crystal; symmetry; method; average Mg nearest-neighbor distance [Å]
Mg3Zn5S3O2SeTe2; No. 25; DFT (r2SCAN); 2.221